Computed values

1. cubic ordered HgTe0.25S0.75 (space group P-43m, #215): DFT (LDA) atomic volume 26.9 Å³/atom